Computed values

- free-standing (100) slab of polar orthorhombic (Pca21) ZrO2 with 6 cation layers, polar axis c, 1×2 cell, bare, doped with 1 Ta for Zr and 1 N for O per 51 Å² cell, dopants in the second cation layer: r2SCAN on r2SCAN+rVV10 geometries (remark: the same calculation in r2SCAN+rVV10 missed its lab check; the doped film is only metastable; the doped film is only metastable with the dopants in the middle) Ta dopant segregation energy from the center of the film (negative favors segregation) -0.144 eV per Ta
- H2 adsorbed on NH-precovered Ir(111) with 7.8 NH per nm², 1.03 nm² cell: rev-vdW-DF2 (remark: the layer rearranges into a lower form than its reference) Bader charge on the adsorbate (net) -0.02 e, change in work function due to adsorption 0.05 eV, highest adsorbate normal-mode frequency (harmonic approximation) 4174 cm^-1
- thermal ALD of NiSi on Ni/Si-terminated NiSi(010) (axes b < a < c) from Ni(CH2CHCH2)2, then SiH2I2, doses: 10 Pa for 2 s then 100 Pa for 10 s, with 5 s purges: a mean-field microkinetic model on rev-vdW-DF2 (worse than guessing on published processes) (remark: this model missed its lab check; growth from the precursor alone may be false; the precursor already loosens a ligand as it lands; the model has no sink for the precursor's carbon, so any that stays limits growth; some by-products' volatility is assumed; saturation is unsure, as dense layers rebuild the surface; by-products leave only because the model's crowding weakens their binding; unlimited, CVD-like growth from an endless supply of gas, with solid C favoured; the precursor alone deposits more if its residues can form a compound) net Ni growth per cycle at 200 °C 5.9 atoms/nm², net Si growth per cycle at 200 °C 6.0 atoms/nm²
- alpha-GaN, Li replacing Ga complexed with Fe replacing Ga, charge +1, spin 3, about Cs symmetry, nucleus: Ga with 4 N at 1.93 to 1.96 Å, 3.2 Å from the atom with the most spin, mean of 2 alike, the higher in isotropic coupling's size of 2 such: DD-PBE0 on HSE06 geometries (remark: may be spin-contaminated; the isotropic part lacks core polarization) gallium-69 contact hyperfine constant 12.8 MHz, axial hyperfine coupling constant b of ⁶⁹Ga (with A∥ = a + 2b) 1.57 MHz
- CCOH* → CCO* + H* step on the (001) face of Al/Cu-terminated η2-CuAl, indexed with b < c < a: harmonic transition-state theory on optB88-vdW//rev-vdW-DF2 (remark: the same calculation in rev-vdW-DF2 missed its lab check on barriers) base-10 logarithm of the forward reaction rate constant in s⁻¹ at 200 °C 7.4, base-10 logarithm of the forward reaction rate constant in s⁻¹ at 300 °C 8.4, base-10 logarithm of the forward reaction rate constant in s⁻¹ at 400 °C 9.1, log10 of the reverse rate coefficient in s⁻¹ per surface site at 300 °C, for unit coverages of the reacting species 0.0
- Pb single atom + V_Se(top) + V_Se(bottom), same column, in free-standing 1H-MoSe2 monolayer: HSE06+rVV10 on r2SCAN+rVV10 geometries (remark: the same calculation in r2SCAN+rVV10 missed its lab check) binding energy at the most stable site, relative to the free atom (positive = bound) 3.35 eV, energy of the lowest-energy site referenced to the adatom on the pristine sheet -2.28 eV
- amorphous InGaZnO4 of low density (5.53 g/cm³), O atom (bonded to 1 In, 1 Ga and 2 Zn; 3.12 Å from the defect) at two interstitial H from a split H2 (charge 0; as one H on metal and a hydroxyl; the metals nearest to either H are Zn at 1.6 Å, Ga at 2.4 Å, Zn at 2.5 Å, Ga at 2.6 Å and Zn at 2.7 Å): HSE06 on r2SCAN geometries (remark: such values missed their lab check; a learned potential made the glass) ¹⁷O quadrupolar coupling constant C_Q -4.65 MHz
- a shorted capacitor of wurtzite Al0.86B0.14N (0001) between N-ended NbN(111) electrodes, 8 cation planes thick, ordered alloy with zigzag chains of the rarer cation, rock-salt NbN strained to fit the film, single domain: TASK on r2SCAN+rVV10 geometries (remark: the same calculation in r2SCAN+rVV10 missed its lab check; an electrode reconstructed; an interface reacted; includes any change in the interface's bonding) n-type SBH difference between polarization states (away from minus toward the electrode) 0.93 eV
- single Rh atom adsorbed at an A-type, square-microfaceted step of Ag(111): transition-state theory on RPBE with r2SCAN+rVV10's prefactor (remark: the same calculation in r2SCAN+rVV10 missed its lab check on barriers; the adatom is metastable, as it's lower once it enters or rearranges the surface) Γ_hop per path on the terrace at 25 °C 2.9e+10 s⁻¹, Γ_hop per path on the terrace at 100 °C 6.3e+10 s⁻¹
- product complex of the gas-phase silylation W((CH3)3CN)2(N(CH3)2)2 + SiH4 → W((CH3)3CN)2(N(CH3)2)(SiH3) + HN(CH3)2, singlet: ωB97M-V//ωB97X-D3(BJ) (remark: not checked against measurements) H − H(separated reactants) at 298 K 4.5 kJ/mol
- non-crystalline In–Ga–Zn oxide with [In]:[Ga]:[Zn] = 1:2:1, O atom (bonded to 2 Ga and 1 Zn; 3.81 Å from the defect) at an O vacancy (charge +2; the missing O was bonded to 1 In, 2 Ga and 1 Zn; nearest metals In at 2.2 Å, Ga at 2.3 Å, Ga at 2.3 Å, Zn at 2.4 Å and Ga at 3.2 Å): r2SCAN (remark: such values missed their lab check; a learned potential made the glass; includes a lasting rearrangement of the glass) ¹⁷O quadrupolar coupling constant C_Q 5.66 MHz, quadrupolar asymmetry 0.34
- alpha-Al2O3 in R-3c, rhombohedral, H at an interstitial site complexed with La replacing Al, charge 0, spin 1/2, about C1 symmetry, nucleus: O with 4 Al at 1.87 to 1.97 Å and 1 H at 2.02 Å, 2.02 Å from the atom with the most spin: r2SCAN on HSE06 geometries (remark: this charge is never the stable one; in a test radical the isotropic part was over 25% off the all-electron value) ¹⁷O isotropic hyperfine coupling constant -45.6 MHz, ¹⁷O anisotropic hfi parameter (A∥ − a)/2 -10.7 MHz